Calculated properties

compound	symmetry	case	functional	remark	result
Al6P4AsSb	P3m1, #156	-	r2SCAN	-	theoretical VBM–CBM gap 0.54 eV
YCoC2	Amm2, #38	-	HSE06	doubtful: it includes the strain energy of another functional's geometry	ΔEf -0.29 eV/atom
CsK2Ag3Sb2	R-3m	-	PET-OMat-S+D3(BJ) (machine-learned potential)	-	lowest q = 0 optical phonon frequency ν_opt (minus sign if imaginary) 47.28 cm^-1
Ge2C3	I-4m2	-	r2SCAN	without LO-TO splitting	maximum zone-center phonon frequency (no LO-TO splitting) 979 cm^-1
Pb4GeTe5	Immm	-	PET-OMat-S (machine-learned potential)	-	ΔEf -0.33 eV/atom
TiMo5Al2C4	P3m1	-	r2SCAN	-	ΔEf -0.22 eV/atom
ZnGa2HfN4	I-42m, #121	-	PBEsol	-	ΔEf -0.72 eV/atom
L12 Ni3Fe	Pm-3m, #221	biaxial ε∥ = +2.4%, (001) plane	MACE-MPA-0 (machine-learned potential)	-	lowest q = 0 optical phonon frequency ν_opt (minus sign if imaginary) 170.6 cm^-1
LaZnPO	R-3m, #166	-	r2SCAN	-	harmonic mean of the directional hole effective masses 0.423 m_e
InAl5PAs5	Pmm2, #25	under 4 GPa	PET-OMAD-S (machine-learned potential)	-	orientation-averaged phonon thermal conductivity at 300 K 18.25 W m⁻¹ K⁻¹; average κL at 300 K (isotopically pure) 18.26 W m⁻¹ K⁻¹
ordered BaW0.5Mo0.5O4	I-4, #82	-	HSE06	-	unit-cell edge length a 5.639 Å; c-axis length 12.77 Å; crystallographic density Dx 5.582 g/cc; mean distance to the closest neighbouring atom 1.933 Å; average bond length from Ba to its 8 closest atoms 2.783 Å
CaCd2ZnS4	R3m, #160	-	LDA	without LO-TO splitting	maximum zone-center phonon frequency (no LO-TO splitting) 352 cm^-1
La2Pd2GeAs	P-6m2, #187	-	PET-OMAD-S (machine-learned potential)	-	isotropic shear modulus μ (Hill approximation) 28.71 GPa; E_VRH 77.94 GPa; C11 155.1 GPa; C12 100.6 GPa; C13 64.31 GPa; C33 97.22 GPa
Cu3Zn2Al	Cmmm	-	HSE03	-	density of states within about 0.2 eV of the Fermi energy 0.163 states/eV per atom
InGaAs2	R3m	on the lattice of InGaP2	r2SCAN	-	mean distance to the closest neighbouring atom 2.430 Å; mean bond length between the As site and its 4 nearest neighbours 2.464 Å
B4P3Sb	Amm2, #38	under uniaxial strain of +1.5% in the [100] direction, other dimensions fixed	PET-OMat-S (machine-learned potential)	-	energy difference ΔE with respect to the unstrained lattice 2.602 meV atom⁻¹; uniaxial normal stress (compression negative) 4.088 GPa
K2YBiSe3S	Pm, #6	-	PBEsol	-	average high-frequency dielectric constant 6.820; orientationally averaged refractive index in the long-wavelength limit 2.611
BaMn2PAs	I4mm	-	SevenNet-0 (machine-learned potential)	-	bulk modulus B0 58 GPa
Ru2Ni3Ag	P4/mmm, #123	-	PBEsol	-	bulk modulus B0 228 GPa
Sc2PdAu3	P4mm, #99	-	r2SCAN	-	density of states within about 0.2 eV of the Fermi energy 0.442 states/eV per atom
ordered CdS0.75Se0.25	P3m1, #156	-	PET-MAD-S 1.6 (machine-learned potential)	-	ΔEf -0.81 eV/atom
α-BaZrP2O8	C2/m, #12	-	PBEsol	-	theoretical VBM–CBM gap 4.39 eV
Ba4PBiO	I4mm	-	RS-DDH	-	theoretical VBM–CBM gap 1.18 eV
K3Ta2AsO9	P-3m1, #164	-	r2SCAN+D3(BJ)-ATM	-	static dielectric constant κ 42.4